## VNi2Se4 (space group C2/m)
r2SCAN results
Drude plasma frequency: 1.95 eV
√⟨v_F²⟩: 2.80 ×10⁵ m/s
interconnect figure of merit ρλ: 39.6 ×10⁻¹⁶ Ω m²
lowest free-carrier plasma energy: 1.24 eV
maximum plasma frequency: 2.70 eV
resistivity scaling figure of merit ρλ for the best axis: 21.6 ×10⁻¹⁶ Ω m²

## CoTe2I (space group P-1)
r2SCAN+rVV10 results
Drude plasma frequency: 2.79 eV
√⟨v_F²⟩: 4.02 ×10⁵ m/s
interconnect figure of merit ρλ: 27.6 ×10⁻¹⁶ Ω m²
lowest free-carrier plasma energy: 1.27 eV
maximum plasma frequency: 3.73 eV
resistivity scaling figure of merit ρλ for the best axis: 17.0 ×10⁻¹⁶ Ω m²